substitutional Nb_Hf in the TiN(001)-electrode/a-HfO<sub>2</sub>/TiN(001)-electrode stack, N = 8.6×10¹³ cm⁻², 2.1 Å from the electrode's outermost plane at interface 1, site with 1 N and 5 O bonds / DFT (PBEsol) (remark: one site in one model; only its sign was checked against measurements) / electron Schottky barrier shift (positive if the effective work function rises): 0.07 eV
Ti on Si's site in a stack of amorphous HfO2 and amorphous SiO2 between TiN(001) electrodes with 1.7 more O per nm², 2.8 Å from the electrode's outer plane at interface 2 (with the amorphous SiO2), at a site bonded to 4 O, 8.6×10¹³ per cm² / HSE06 hybrid DFT (remark: one site in one model; only its sign was checked against measurements) / electron Schottky barrier shift (positive if the effective work function rises): 0.11 eV